Calculated properties

Formula & Symmetry & Functional & Remark & Highest optical phonon frequency at Γ [1/cm] \\
\hline
CaOsPtSi$_{2}$ & I$\bar{4}$m2 & HSE12 & without LO-TO splitting & 454 \\